Relaxed structures from a DFT study of S on Pt's site at the top of the slip by 1/6[11-2] on (111) in Pt (Fm-3m)

They can include metastable forms and reference structures, such as a clean host or a free molecule. Learned potentials proposed many of the starting structures, and made any amorphous part.

A guest at one site (Pt119S), relaxed in r2SCAN with the slip held:
120
Lattice="8.3613 -4.8274 0 0 9.6548 0 -0.1672 1.5126 22.8473" pbc="T T T"
Pt 5.575 -1.609 1.095
Pt 1.393 0.805 1.09
Pt 4.179 0.803 1.095
Pt 6.969 0.802 1.094
Pt 0.006 3.215 1.09
Pt 2.786 3.217 1.097
Pt 5.571 3.215 1.093
Pt 1.395 5.635 1.095
Pt 4.179 5.633 1.095
Pt 6.967 5.632 1.088
Pt 0.001 8.046 1.086
Pt 2.788 8.053 1.085
Pt 4.185 -0.8 3.375
Pt 6.981 -0.809 3.362
Pt -0.003 1.607 3.365
Pt 2.782 1.606 3.372
Pt 5.576 1.601 3.364
Pt 1.4 4.025 3.376
Pt 4.174 4.028 3.366
Pt 6.957 4.018 3.351
Pt 0.003 6.434 3.364
Pt 2.788 6.449 3.361
Pt 5.573 6.441 3.364
Pt 1.391 8.848 3.364
Pt 6.964 -2.402 5.642
Pt 2.777 -0.003 5.648
Pt 5.572 0.009 5.649
Pt 1.386 2.405 5.649
Pt 4.187 2.418 5.625
Pt 6.977 2.412 5.627
Pt 0.004 4.821 5.645
Pt 5.577 4.839 5.628
Pt 1.401 7.231 5.641
Pt 4.177 7.248 5.643
Pt -0.009 9.649 5.617
Pt 2.793 4.821 5.651
Pt 5.567 -1.612 7.921
Pt 1.366 0.787 7.931
Pt 4.186 0.794 7.912
Pt 6.978 0.798 7.909
Pt -0.005 3.206 7.932
Pt 2.781 3.231 7.912
Pt 5.612 3.241 7.89
Pt 1.385 5.628 7.921
Pt 4.182 5.646 7.909
Pt 6.972 5.639 7.904
Pt 0.008 8.044 7.903
Pt 2.775 8.047 7.931
S 3.291 1.901 9.774
Pt 6.927 -0.862 10.223
Pt 5.538 1.538 10.25
Pt 0.009 1.591 10.214
Pt 8.272 1.623 10.215
Pt 6.96 4.018 10.206
Pt 2.718 6.429 10.224
Pt 5.54 6.35 10.215
Pt 1.383 8.867 10.212
Pt 4.146 -0.911 10.251
Pt 1.284 4.046 10.251
Pt 4.1 4.028 10.253
Pt 8.213 -1.733 12.548
Pt 1.227 0.709 12.513
Pt 4.021 0.706 12.547
Pt 2.62 3.129 12.548
Pt 8.187 3.12 12.549
Pt 6.793 5.527 12.548
Pt 2.608 7.982 12.547
Pt 5.41 -1.706 12.564
Pt 6.816 0.69 12.569
Pt 5.397 3.115 12.566
Pt 1.227 5.538 12.565
Pt 4.004 5.556 12.572
Pt 8.197 -3.316 14.844
Pt 2.617 1.51 14.824
Pt 1.227 8.756 14.845
Pt 4.013 -0.906 14.86
Pt 6.803 -0.903 14.854
Pt 5.405 1.512 14.861
Pt 8.194 1.518 14.86
Pt 1.222 3.928 14.861
Pt 4.011 3.926 14.862
Pt 6.802 3.926 14.85
Pt 2.619 6.344 14.856
Pt 5.412 6.338 14.859
Pt 6.802 -2.51 17.12
Pt 2.621 -0.094 17.111
Pt 5.407 -0.098 17.126
Pt 8.192 -0.093 17.125
Pt 1.229 2.317 17.11
Pt 4.008 2.314 17.119
Pt 6.797 2.319 17.124
Pt 2.619 4.731 17.128
Pt 5.407 4.728 17.124
Pt 8.196 4.732 17.112
Pt 1.228 7.147 17.122
Pt 4.015 7.141 17.125
Pt 5.409 -1.707 19.393
Pt 8.195 -1.706 19.388
Pt 1.227 0.709 19.381
Pt 4.012 0.708 19.389
Pt 6.8 0.708 19.394
Pt 2.618 3.122 19.393
Pt 5.405 3.12 19.395
Pt 8.194 3.123 19.388
Pt 1.227 5.538 19.395
Pt 4.013 5.535 19.395
Pt 6.801 5.533 19.387
Pt 2.621 7.951 19.39
Pt 8.195 -3.316 21.658
Pt 4.014 -0.902 21.664
Pt 6.802 -0.903 21.665
Pt 2.621 1.512 21.661
Pt 5.407 1.51 21.667
Pt 8.193 1.515 21.667
Pt 1.227 3.928 21.664
Pt 4.014 3.928 21.668
Pt 6.799 3.926 21.665
Pt 2.619 6.342 21.67
Pt 5.406 6.339 21.666
Pt 1.225 8.754 21.658

A guest at one site (Pt119S), relaxed in r2SCAN with the slip held:
120
Lattice="8.3613 -4.8274 0 0 9.6548 0 -0.1672 1.5126 22.8473" pbc="T T T"
Pt 5.591 -1.618 1.079
Pt 1.394 0.803 1.096
Pt 4.184 0.799 1.09
Pt 6.966 0.805 1.094
Pt 0.006 3.223 1.097
Pt 2.782 3.225 1.096
Pt 5.56 3.213 1.087
Pt 8.352 3.219 1.095
Pt 1.391 5.645 1.088
Pt 4.181 5.634 1.093
Pt 6.966 5.625 1.096
Pt 2.795 8.046 1.089
Pt 4.186 -0.807 3.362
Pt 6.965 -0.808 3.369
Pt 0.002 1.608 3.375
Pt 2.79 1.615 3.363
Pt 5.573 1.615 3.369
Pt 1.391 4.02 3.382
Pt 4.184 4.027 3.371
Pt 6.968 4.026 3.38
Pt -0.002 6.432 3.371
Pt 2.782 6.434 3.367
Pt 5.577 6.44 3.369
Pt 1.391 8.844 3.363
Pt 2.857 -0.04 5.615
Pt 5.589 0.002 5.645
Pt 2.786 4.841 5.65
Pt 4.186 7.226 5.644
Pt 6.96 -2.409 5.663
Pt 4.189 2.429 5.654
Pt 6.956 2.408 5.65
Pt 1.396 2.469 5.67
Pt -0.013 4.835 5.653
Pt 5.561 4.835 5.654
Pt 8.314 4.798 5.666
Pt 1.385 7.225 5.654
S 1.461 0.761 7.205
Pt 5.56 -1.601 7.921
Pt 4.17 0.821 7.938
Pt 6.957 0.805 7.918
Pt 2.795 3.227 7.95
Pt 5.581 3.227 7.925
Pt 1.39 5.622 7.926
Pt 4.175 5.641 7.918
Pt 6.964 5.643 7.948
Pt -0.002 8.035 7.95
Pt 2.769 8.046 7.939
Pt -0.012 3.22 7.95
Pt 4.155 -0.792 10.217
Pt 6.966 -0.812 10.223
Pt 0.011 1.598 10.195
Pt 2.791 1.613 10.21
Pt 5.574 1.61 10.219
Pt 1.391 3.995 10.224
Pt 4.183 4.027 10.222
Pt 6.989 4.036 10.222
Pt 0 6.433 10.222
Pt 2.781 6.44 10.223
Pt 5.576 6.441 10.22
Pt 1.387 8.858 10.205
Pt 5.415 -1.71 12.549
Pt 1.222 0.708 12.524
Pt 8.197 -1.695 12.562
Pt 4.015 0.701 12.557
Pt 6.802 0.711 12.554
Pt 2.614 3.122 12.562
Pt 5.4 3.116 12.553
Pt 8.189 3.123 12.562
Pt 1.229 5.546 12.552
Pt 4.013 5.531 12.556
Pt 6.794 5.531 12.56
Pt 2.632 7.949 12.562
Pt 8.2 -3.317 14.846
Pt 2.614 1.51 14.847
Pt 1.227 8.758 14.847
Pt 4.019 -0.904 14.856
Pt 6.804 -0.903 14.852
Pt 5.402 1.51 14.852
Pt 8.193 1.516 14.854
Pt 1.226 3.932 14.858
Pt 4.01 3.924 14.853
Pt 6.796 3.924 14.857
Pt 2.621 6.344 14.853
Pt 5.411 6.338 14.853
Pt 6.802 -2.513 17.119
Pt 2.621 -0.096 17.115
Pt 5.409 -0.099 17.118
Pt 8.195 -0.094 17.12
Pt 1.226 2.317 17.12
Pt 4.012 2.315 17.118
Pt 6.799 2.317 17.121
Pt 2.619 4.734 17.12
Pt 5.405 4.729 17.121
Pt 8.193 4.731 17.117
Pt 1.226 7.148 17.12
Pt 4.015 7.144 17.12
Pt 5.406 -1.707 19.39
Pt 8.194 -1.707 19.388
Pt 1.227 0.709 19.386
Pt 4.014 0.707 19.388
Pt 6.801 0.708 19.389
Pt 2.621 3.122 19.387
Pt 5.408 3.121 19.391
Pt 8.194 3.122 19.391
Pt 1.226 5.536 19.393
Pt 4.012 5.537 19.39
Pt 6.8 5.535 19.392
Pt 2.619 7.95 19.389
Pt 8.194 -3.315 21.666
Pt 4.016 -0.901 21.662
Pt 6.81 -0.906 21.657
Pt 2.62 1.512 21.663
Pt 5.409 1.51 21.663
Pt 8.195 1.515 21.667
Pt 1.227 3.925 21.666
Pt 4.005 3.923 21.659
Pt 6.797 3.927 21.666
Pt 2.618 6.343 21.667
Pt 5.405 6.338 21.666
Pt 1.225 8.762 21.659

A guest at one site (Pt119S), relaxed in r2SCAN with the slip held:
120
Lattice="8.3613 -4.8274 0 0 9.6548 0 -0.1672 1.5126 22.8473" pbc="T T T"
Pt 5.574 -1.608 1.082
Pt 1.393 0.807 1.105
Pt 4.191 0.801 1.071
Pt 6.97 0.805 1.082
Pt 0.002 3.215 1.105
Pt 2.785 3.215 1.105
Pt 5.574 3.219 1.082
Pt 1.394 5.639 1.072
Pt 4.178 5.632 1.082
Pt 6.957 5.628 1.07
Pt 0 8.047 1.083
Pt 2.787 8.047 1.083
Pt 6.975 4.03 3.35
Pt 4.173 -0.797 3.351
Pt 6.977 -0.809 3.358
Pt 0.022 1.622 3.388
Pt 2.765 1.621 3.389
Pt 5.562 1.613 3.351
Pt 1.394 3.997 3.387
Pt 4.172 4.018 3.358
Pt 0.003 6.425 3.352
Pt 2.785 6.426 3.352
Pt 5.586 6.44 3.351
Pt 1.393 8.86 3.359
Pt 6.973 -2.422 5.61
Pt 2.791 0.001 5.609
Pt 5.579 -0.004 5.617
Pt 4.176 2.405 5.609
Pt 6.967 2.411 5.616
Pt 0.007 4.827 5.611
Pt 2.779 4.827 5.61
Pt 5.57 4.823 5.616
Pt 1.394 7.245 5.618
Pt 4.183 7.238 5.617
Pt -0.004 9.657 5.608
S 1.391 2.439 6.416
Pt 5.55 -1.607 7.893
Pt 8.287 -1.564 7.93
Pt 1.395 0.727 7.913
Pt 4.188 0.798 7.894
Pt 6.952 0.821 7.896
Pt 5.597 3.219 7.893
Pt 2.861 3.261 7.927
Pt 1.394 5.643 7.898
Pt 4.195 5.647 7.894
Pt 6.961 5.625 7.892
Pt -0.006 8.024 7.892
Pt 2.794 8.024 7.894
Pt 4.163 -0.802 10.206
Pt 6.943 -0.802 10.21
Pt 0.005 1.611 10.216
Pt 2.788 1.615 10.219
Pt 5.567 1.613 10.207
Pt 1.398 4.022 10.223
Pt 4.21 4.039 10.205
Pt 6.981 4.024 10.201
Pt -0.005 6.42 10.209
Pt 2.786 6.428 10.21
Pt 5.582 6.444 10.203
Pt 1.386 8.833 10.204
Pt 5.406 -1.707 12.546
Pt 8.19 -1.702 12.546
Pt 1.229 0.702 12.543
Pt 4.016 0.705 12.548
Pt 5.407 3.122 12.548
Pt 8.194 3.124 12.546
Pt 6.799 5.536 12.541
Pt 6.8 0.72 12.553
Pt 2.617 3.119 12.552
Pt 1.224 5.538 12.553
Pt 4.012 5.534 12.55
Pt 2.629 7.943 12.551
Pt 8.195 -3.315 14.841
Pt 4.017 -0.902 14.846
Pt 6.804 -0.9 14.845
Pt 2.619 1.511 14.844
Pt 5.406 1.512 14.849
Pt 1.225 3.928 14.849
Pt 4.01 3.925 14.849
Pt 6.798 3.927 14.842
Pt 5.408 6.338 14.844
Pt 1.228 8.754 14.842
Pt 8.196 1.515 14.851
Pt 2.619 6.339 14.852
Pt 6.802 -2.511 17.109
Pt 2.62 -0.097 17.109
Pt 5.408 -0.097 17.112
Pt 8.194 -0.095 17.119
Pt 1.226 2.317 17.116
Pt 4.011 2.316 17.112
Pt 6.799 2.318 17.111
Pt 2.619 4.732 17.119
Pt 5.407 4.731 17.11
Pt 8.194 4.731 17.107
Pt 1.226 7.146 17.114
Pt 4.015 7.143 17.112
Pt 5.408 -1.704 19.379
Pt 8.195 -1.705 19.387
Pt 1.226 0.706 19.383
Pt 4.01 0.709 19.379
Pt 6.798 0.709 19.385
Pt 2.619 3.122 19.387
Pt 5.406 3.124 19.379
Pt 8.194 3.12 19.379
Pt 1.226 5.532 19.39
Pt 4.016 5.536 19.385
Pt 6.804 5.536 19.378
Pt 2.62 7.947 19.379
Pt 5.411 1.512 21.648
Pt 5.403 6.34 21.648
Pt 1.226 8.756 21.649
Pt 8.195 -3.313 21.658
Pt 4.012 -0.9 21.652
Pt 6.802 -0.9 21.658
Pt 2.619 1.515 21.659
Pt 8.196 1.509 21.659
Pt 1.226 3.924 21.675
Pt 4.012 3.927 21.658
Pt 6.802 3.928 21.651
Pt 2.618 6.336 21.659

A guest at one site (Pt119S), relaxed in r2SCAN with the slip held:
120
Lattice="8.3613 -4.8274 0 0 9.6548 0 -0.1672 1.5126 22.8473" pbc="T T T"
Pt 5.572 -1.596 1.076
Pt 1.391 0.812 1.078
Pt 4.184 0.812 1.077
Pt 6.984 0.816 1.073
Pt 0.013 3.218 1.074
Pt 2.788 3.167 1.128
Pt 5.561 3.219 1.074
Pt 1.408 5.619 1.091
Pt 4.165 5.62 1.091
Pt 6.951 5.644 1.075
Pt 0.002 8.059 1.077
Pt 2.786 8.056 1.103
Pt 8.303 -3.18 3.326
Pt 6.993 -0.771 3.341
Pt 5.633 1.647 3.324
Pt 1.411 4.021 3.332
Pt 4.163 4.021 3.332
Pt 6.943 4.057 3.342
Pt 4.206 -0.713 3.369
Pt 0.046 6.495 3.357
Pt 2.787 6.473 3.378
Pt 5.527 6.496 3.359
Pt 1.368 8.942 3.37
S 2.789 1.131 3.912
Pt 6.965 -2.386 5.628
Pt 5.622 0.02 5.644
Pt 1.384 2.395 5.56
Pt 4.192 2.396 5.558
Pt 6.971 2.441 5.625
Pt 0.033 4.841 5.609
Pt 2.788 4.816 5.607
Pt 5.542 4.843 5.61
Pt 8.313 4.848 5.645
Pt 1.385 7.239 5.663
Pt 4.189 7.24 5.663
Pt 2.785 -0.074 5.809
Pt 5.58 -1.596 7.917
Pt 1.36 0.815 7.944
Pt 4.212 0.814 7.942
Pt 7.001 0.815 7.9
Pt 0.006 3.222 7.886
Pt 2.788 3.194 7.87
Pt 5.568 3.221 7.884
Pt 1.408 5.619 7.913
Pt 4.167 5.619 7.915
Pt 6.934 5.643 7.904
Pt -0.007 8.058 7.916
Pt 2.788 8.023 7.969
Pt 4.169 -0.812 10.235
Pt 6.948 -0.791 10.21
Pt -0.003 1.627 10.209
Pt 2.79 1.615 10.209
Pt 5.581 1.624 10.205
Pt 1.385 4.013 10.195
Pt 4.195 4.016 10.196
Pt 6.989 4.04 10.208
Pt 0.001 6.437 10.21
Pt 2.78 6.394 10.248
Pt 5.568 6.44 10.213
Pt 1.403 8.844 10.233
Pt 8.193 -1.703 12.542
Pt 1.227 0.712 12.549
Pt 6.796 0.711 12.544
Pt 2.617 3.127 12.541
Pt 5.405 3.121 12.542
Pt 8.193 3.122 12.546
Pt 6.804 5.536 12.544
Pt 5.409 -1.708 12.553
Pt 4.011 0.71 12.553
Pt 1.223 5.534 12.552
Pt 4.022 5.528 12.561
Pt 2.622 7.945 12.563
Pt 8.193 -3.313 14.842
Pt 4.014 -0.902 14.849
Pt 6.803 -0.899 14.841
Pt 2.619 1.511 14.85
Pt 5.408 1.512 14.843
Pt 8.194 1.515 14.843
Pt 1.227 3.926 14.845
Pt 4.013 3.923 14.847
Pt 6.798 3.928 14.84
Pt 5.408 6.34 14.848
Pt 1.225 8.755 14.846
Pt 2.62 6.338 14.853
Pt 6.8 -2.508 17.106
Pt 2.619 -0.1 17.117
Pt 5.405 -0.096 17.109
Pt 8.195 -0.095 17.11
Pt 1.227 2.318 17.112
Pt 4.013 2.317 17.111
Pt 6.802 2.319 17.104
Pt 2.62 4.728 17.116
Pt 5.407 4.731 17.112
Pt 8.195 4.733 17.107
Pt 1.227 7.143 17.112
Pt 4.013 7.142 17.115
Pt 5.406 -1.704 19.379
Pt 8.197 -1.707 19.377
Pt 1.226 0.71 19.383
Pt 4.014 0.709 19.383
Pt 6.808 0.707 19.37
Pt 2.62 3.119 19.391
Pt 5.404 3.12 19.377
Pt 8.195 3.124 19.377
Pt 1.23 5.532 19.386
Pt 4.01 5.532 19.387
Pt 6.794 5.535 19.371
Pt 2.619 7.955 19.383
Pt 8.176 -3.322 21.635
Pt 6.81 -0.901 21.647
Pt 5.425 1.504 21.634
Pt 6.792 3.927 21.646
Pt 4.016 -0.898 21.664
Pt 2.62 1.506 21.666
Pt 1.234 3.924 21.669
Pt 4.006 3.924 21.669
Pt -0.159 6.345 21.652
Pt 5.399 6.346 21.654
Pt 2.62 6.351 21.652
Pt 1.223 8.756 21.663

A guest at one site (Pt119S), relaxed in r2SCAN with the slip held:
120
Lattice="8.3613 -4.8274 0 0 9.6548 0 -0.1672 1.5126 22.8473" pbc="T T T"
S 1.395 1.306 0.573
Pt 8.332 -1.701 1.099
Pt 5.547 -1.646 1.119
Pt 7.014 0.742 1.105
Pt 4.238 0.762 1.131
Pt 2.818 3.127 1.098
Pt 5.601 3.181 1.119
Pt 1.394 5.595 1.087
Pt 4.134 5.571 1.105
Pt 6.91 5.589 1.134
Pt 0.017 8.045 1.126
Pt 2.768 8.047 1.125
Pt 1.392 8.901 3.331
Pt 4.166 -0.804 3.386
Pt 6.97 -0.818 3.388
Pt -0.003 1.601 3.388
Pt 2.79 1.601 3.388
Pt 5.589 1.596 3.385
Pt 1.395 4.013 3.363
Pt 4.18 4.011 3.387
Pt 6.981 4.022 3.387
Pt 0.014 6.448 3.37
Pt 5.559 6.425 3.387
Pt 2.773 6.451 3.37
Pt 2.778 0.001 5.636
Pt 1.393 2.421 5.642
Pt -0.003 4.825 5.643
Pt 2.791 4.825 5.642
Pt 1.394 7.23 5.649
Pt 0.007 9.656 5.637
Pt 6.95 -2.405 5.672
Pt 5.564 0 5.657
Pt 4.198 2.422 5.67
Pt 6.976 2.407 5.651
Pt 5.584 4.828 5.658
Pt 4.173 7.236 5.651
Pt 5.563 -1.609 7.927
Pt 1.394 0.809 7.908
Pt 4.175 0.806 7.921
Pt 6.966 0.801 7.919
Pt -0.002 3.218 7.917
Pt 2.789 3.218 7.917
Pt 5.585 3.219 7.926
Pt 1.393 5.626 7.913
Pt 4.182 5.629 7.92
Pt 6.974 5.634 7.922
Pt 0.005 8.048 7.909
Pt 2.782 8.048 7.909
Pt 4.181 -0.807 10.215
Pt 6.967 -0.806 10.216
Pt 0.001 1.609 10.216
Pt 2.789 1.609 10.215
Pt 5.575 1.607 10.219
Pt 1.395 4.027 10.207
Pt 4.182 4.023 10.216
Pt 6.965 4.022 10.213
Pt -0.001 6.438 10.209
Pt 2.785 6.438 10.21
Pt 5.574 6.435 10.221
Pt 1.393 8.852 10.208
Pt 8.193 -1.706 12.546
Pt 1.224 0.708 12.546
Pt 2.619 3.12 12.543
Pt 8.194 3.123 12.544
Pt 1.227 5.536 12.541
Pt 2.622 7.951 12.543
Pt 5.407 -1.706 12.555
Pt 4.016 0.708 12.552
Pt 6.803 0.709 12.551
Pt 5.407 3.121 12.553
Pt 4.012 5.535 12.55
Pt 6.797 5.534 12.555
Pt 8.192 -3.314 14.849
Pt 6.801 -0.908 14.844
Pt 2.622 1.514 14.848
Pt 8.196 1.517 14.837
Pt 1.227 3.927 14.834
Pt 4.013 3.919 14.843
Pt 2.618 6.345 14.837
Pt 1.227 8.771 14.835
Pt 4.012 -0.902 14.851
Pt 5.41 1.506 14.852
Pt 6.802 3.925 14.852
Pt 5.403 6.334 14.853
Pt 6.788 -2.522 17.117
Pt 2.621 -0.086 17.125
Pt 5.411 -0.111 17.117
Pt 8.195 -0.092 17.093
Pt 1.227 2.319 17.109
Pt 4.027 2.306 17.115
Pt 6.809 2.313 17.115
Pt 2.619 4.735 17.093
Pt 5.403 4.717 17.117
Pt 8.193 4.742 17.126
Pt 4.005 7.14 17.115
Pt 1.226 7.171 17.084
Pt 1.226 5.554 19.337
Pt 5.379 -1.715 19.397
Pt 8.166 -1.715 19.353
Pt 1.226 0.73 19.422
Pt 4.009 0.706 19.408
Pt 6.795 0.697 19.382
Pt 2.649 3.112 19.352
Pt 5.435 3.112 19.395
Pt 8.206 3.133 19.384
Pt 4.018 5.525 19.381
Pt 6.805 5.533 19.41
Pt 2.607 7.962 19.384
Pt 1.227 3.989 21.502
Pt 8.187 1.514 21.646
Pt 2.627 6.342 21.645
Pt 8.183 -3.301 21.74
Pt 3.984 -0.913 21.692
Pt 6.757 -0.919 21.66
Pt 2.631 1.527 21.737
Pt 5.412 1.489 21.676
Pt 4.058 3.91 21.658
Pt 6.83 3.914 21.692
Pt 5.402 6.317 21.677
Pt 1.226 8.763 21.696

A guest at one site (Pt119S), relaxed in r2SCAN with the slip held:
120
Lattice="8.3613 -4.8274 0 0 9.6548 0 -0.1672 1.5126 22.8473" pbc="T T T"
Pt 5.573 -1.608 1.083
Pt 1.395 0.805 1.091
Pt 4.18 0.805 1.093
Pt 6.968 0.805 1.084
Pt 0.001 3.217 1.084
Pt 2.787 3.216 1.094
Pt 5.575 3.218 1.092
Pt 1.392 5.631 1.083
Pt 4.18 5.63 1.083
Pt 6.967 5.634 1.082
Pt 0.002 8.048 1.084
Pt 2.788 8.045 1.087
Pt 4.183 -0.8 3.367
Pt 6.973 -0.806 3.354
Pt 0.003 1.609 3.363
Pt 2.786 1.61 3.377
Pt 5.57 1.603 3.368
Pt 1.395 4.021 3.364
Pt 4.18 4.022 3.363
Pt 6.961 4.019 3.352
Pt -0.002 6.435 3.355
Pt 2.788 6.443 3.35
Pt 5.575 6.439 3.353
Pt 1.394 8.852 3.359
Pt 6.977 -2.412 5.627
Pt 2.781 0 5.648
Pt 5.569 0.002 5.641
Pt 6.963 2.409 5.627
Pt 0.002 4.822 5.629
Pt 2.792 4.838 5.618
Pt 5.578 4.833 5.625
Pt 1.392 7.236 5.625
Pt 4.184 7.244 5.629
Pt -0.004 9.645 5.613
Pt 1.4 2.412 5.657
Pt 4.174 2.419 5.65
Pt 5.58 -1.61 7.89
Pt 1.394 0.811 7.934
Pt 4.152 0.82 7.934
Pt 6.97 0.801 7.889
Pt 0.011 3.214 7.911
Pt 2.782 3.213 7.94
Pt 5.573 3.241 7.892
Pt 1.397 5.611 7.899
Pt 4.186 5.627 7.897
Pt 6.987 5.642 7.89
Pt 0.003 8.045 7.891
Pt 2.769 8.031 7.893
Pt 4.089 -0.917 10.2
Pt 6.905 -0.765 10.196
Pt -0.027 1.671 10.198
Pt 5.63 1.747 10.198
Pt 1.324 4.005 10.21
Pt 4.083 4.072 10.213
Pt 6.944 4.128 10.191
Pt 2.684 6.408 10.203
Pt -0.059 6.477 10.188
Pt 5.506 6.471 10.198
Pt 1.298 8.906 10.202
S 3.428 1.242 10.324
Pt 5.437 -1.705 12.549
Pt 8.224 -1.723 12.531
Pt 1.178 0.689 12.544
Pt 6.807 0.679 12.545
Pt 8.187 3.084 12.539
Pt 2.62 3.178 12.525
Pt 1.246 5.537 12.537
Pt 6.809 5.514 12.546
Pt 4.045 5.56 12.547
Pt 2.615 7.959 12.539
Pt 3.952 0.739 12.556
Pt 5.403 3.118 12.561
Pt 4.015 -0.895 14.832
Pt 6.802 -0.903 14.843
Pt 2.605 1.525 14.847
Pt 5.407 1.507 14.845
Pt 8.197 1.508 14.845
Pt 1.222 3.928 14.85
Pt 4.015 3.925 14.85
Pt 2.625 6.341 14.843
Pt 1.228 8.752 14.844
Pt 8.189 -3.31 14.85
Pt 6.807 3.918 14.85
Pt 5.41 6.337 14.85
Pt 6.798 -2.509 17.115
Pt 2.624 -0.098 17.109
Pt 5.402 -0.097 17.109
Pt 8.189 -0.094 17.115
Pt 1.225 2.32 17.119
Pt 4.013 2.317 17.115
Pt 6.804 2.32 17.118
Pt 2.619 4.731 17.118
Pt 5.408 4.729 17.118
Pt 8.199 4.733 17.114
Pt 1.229 7.144 17.112
Pt 4.013 7.138 17.117
Pt 5.405 -1.706 19.38
Pt 8.193 -1.705 19.384
Pt 1.229 0.71 19.385
Pt 4.012 0.708 19.384
Pt 6.799 0.71 19.38
Pt 2.619 3.121 19.392
Pt 5.407 3.121 19.388
Pt 8.197 3.125 19.384
Pt 1.226 5.535 19.386
Pt 4.013 5.529 19.393
Pt 6.801 5.536 19.384
Pt 2.621 7.947 19.383
Pt 8.194 -3.312 21.658
Pt 4.013 -0.903 21.655
Pt 6.8 -0.9 21.653
Pt 2.621 1.51 21.665
Pt 5.408 1.512 21.658
Pt 8.192 1.514 21.656
Pt 1.227 3.926 21.664
Pt 4.015 3.925 21.668
Pt 6.801 3.929 21.659
Pt 2.618 6.339 21.661
Pt 5.407 6.341 21.657
Pt 1.226 8.755 21.655

A guest at one site (Pt119S), relaxed in r2SCAN with the slip held:
120
Lattice="8.3613 -4.8274 0 0 9.6548 0 -0.1672 1.5126 22.8473" pbc="T T T"
Pt 5.586 -1.615 1.084
Pt 1.39 0.802 1.094
Pt 4.184 0.797 1.089
Pt 6.969 0.803 1.09
Pt 0.005 3.221 1.097
Pt 2.781 3.224 1.089
Pt 5.564 3.213 1.082
Pt 1.394 5.644 1.084
Pt 4.179 5.635 1.09
Pt 6.965 5.629 1.091
Pt -0.004 8.045 1.09
Pt 2.793 8.049 1.096
Pt 2.798 1.617 3.349
Pt 4.18 -0.801 3.374
Pt 6.969 -0.813 3.369
Pt -0.006 1.6 3.372
Pt 5.586 1.608 3.361
Pt 1.395 4.02 3.375
Pt 4.186 4.036 3.36
Pt 6.961 4.02 3.355
Pt 0.004 6.427 3.368
Pt 2.781 6.442 3.367
Pt 5.569 6.445 3.369
Pt 1.383 8.847 3.371
Pt 2.801 -0.016 5.621
Pt 5.578 -0.008 5.64
Pt 1.385 2.431 5.628
Pt 4.223 2.44 5.619
Pt 6.982 2.421 5.645
Pt 2.782 4.835 5.639
Pt 5.587 4.835 5.646
Pt 6.956 -2.427 5.661
Pt -0.02 4.824 5.651
Pt 1.378 7.237 5.659
Pt 4.167 7.226 5.651
Pt -0.013 9.648 5.673
S 1.861 1.059 7.459
Pt 5.525 -1.643 7.919
Pt 8.282 -1.612 7.939
Pt 4.142 0.778 7.94
Pt 6.893 0.796 7.914
Pt 2.739 3.199 7.939
Pt 5.562 3.212 7.921
Pt 1.34 5.608 7.918
Pt 4.136 5.573 7.914
Pt 6.964 5.616 7.924
Pt 2.742 7.983 7.939
Pt -0.017 8.05 7.924
Pt 4.15 -0.812 10.229
Pt 6.951 -0.815 10.227
Pt 0.008 1.602 10.184
Pt 5.59 1.615 10.23
Pt 1.373 4 10.229
Pt 4.194 4.03 10.23
Pt 7.001 4.042 10.204
Pt -0.005 6.437 10.203
Pt 2.769 6.427 10.226
Pt 5.57 6.431 10.204
Pt 1.39 8.863 10.185
Pt 2.815 1.626 10.273
Pt 1.218 0.704 12.524
Pt 8.186 3.121 12.55
Pt 6.793 5.528 12.549
Pt 5.421 -1.712 12.551
Pt 8.201 -1.701 12.56
Pt 4.019 0.697 12.573
Pt 6.806 0.706 12.559
Pt 2.612 3.13 12.575
Pt 5.398 3.115 12.553
Pt 4.013 5.538 12.558
Pt 1.229 5.552 12.551
Pt 2.629 7.955 12.559
Pt 8.198 -3.318 14.842
Pt 1.225 8.758 14.842
Pt 4.02 -0.906 14.859
Pt 6.806 -0.903 14.853
Pt 2.613 1.509 14.854
Pt 5.403 1.511 14.858
Pt 8.193 1.518 14.851
Pt 1.225 3.934 14.86
Pt 4.01 3.924 14.858
Pt 6.795 3.923 14.852
Pt 2.622 6.345 14.853
Pt 5.412 6.337 14.85
Pt 6.803 -2.512 17.117
Pt 2.62 -0.098 17.117
Pt 5.408 -0.099 17.121
Pt 8.194 -0.093 17.12
Pt 1.225 2.318 17.121
Pt 4.011 2.315 17.125
Pt 6.799 2.317 17.119
Pt 2.619 4.733 17.122
Pt 5.406 4.729 17.119
Pt 8.194 4.732 17.112
Pt 1.226 7.148 17.116
Pt 4.016 7.142 17.12
Pt 5.405 -1.708 19.389
Pt 8.194 -1.705 19.388
Pt 1.228 0.71 19.385
Pt 4.014 0.706 19.392
Pt 6.799 0.709 19.39
Pt 2.622 3.123 19.393
Pt 5.408 3.121 19.392
Pt 8.194 3.123 19.385
Pt 1.225 5.537 19.391
Pt 4.013 5.535 19.39
Pt 6.801 5.536 19.386
Pt 2.619 7.949 19.388
Pt 8.193 -3.314 21.662
Pt 4.015 -0.902 21.664
Pt 6.807 -0.905 21.658
Pt 2.619 1.511 21.665
Pt 5.409 1.51 21.665
Pt 8.195 1.515 21.664
Pt 1.225 3.925 21.665
Pt 4.01 3.924 21.664
Pt 6.801 3.927 21.66
Pt 2.617 6.341 21.664
Pt 5.406 6.339 21.661
Pt 1.226 8.761 21.657
